With HSE06 on r2SCAN geometries, we obtain for a Zn atom (bonded to 4 O; 3.94 Å from the defect) at an O vacancy holding two H (charge 0; as two H on metals; the missing O was bonded to 1 In, 1 Ga and 1 Zn; nearest metals Ga at 1.9 Å, Zn at 2.3 Å, In at 2.5 Å, Ga at 2.8 Å and Ga at 3.1 Å) in amorphous InGaZnO4 (remark: such values missed their lab check; a learned potential made the glass; includes a lasting rearrangement of the glass; the sign means little, as η is near 1) a C_Q(⁶⁷Zn) of -16.6 MHz.